Computed values

Task: estimate the DFT-r2SCAN result for an O atom (bonded to 1 In, 1 Ga and 1 Zn; 3.56 Å from the defect) at an O vacancy (charge +2; the missing O was bonded to 1 Ga and 2 Zn; nearest metals Zn at 2.3 Å, Zn at 3.0 Å, Ga at 3.4 Å, Zn at 3.5 Å and Ga at 3.6 Å) in amorphous InGaZnO4 (remark: not checked against measurements; a learned potential made the glass; includes a lasting rearrangement of the glass; without the cell's charged background, about 0.2 eV higher per unit of positive charge; with the core hole its sign may differ).
Answer: initial-state O 1s core-level binding energy shift relative to the O average in the defect-free film -0.02 eV and initial-state O 1s core-level shift (CLS) from the same atom's binding energy in the pristine structure -0.04 eV